Calculated properties

| compound | space group | theory | remark | bulk modulus K [GPa] |
|---|---|---|---|---|
| orthorhombic SnTeO4 | No. 65 | SevenNet-0 (machine-learned potential) | - | 155 |
| orthorhombic LiCrNbO4 | No. 74 | MACE-MPA-0 (machine-learned potential) | doubtful: it relaxed to a cell whose proportions differ from the given one's by over 8% | 114 |
| tetragonal CdSc2Te4 | No. 82 | SevenNet-l3i5 (machine-learned potential) | - | 21 |
| trigonal PtCuAl | No. 156 | PET-OMat-S (machine-learned potential) | - | 144 |
| monoclinic Zn2YNbO6 | No. 9 | MACE-MPA-0 (machine-learned potential) | - | 112 |
| In3GaSe4 | P3m1 | PBE+D3(BJ) | - | 27 |
| orthorhombic Sc7InN8 | No. 65 | PET-MAD-S 1.6 (machine-learned potential) | - | 194 |
| orthorhombic FeCo2NiB4 | No. 38 | PET-OMat-S (machine-learned potential) | - | 279 |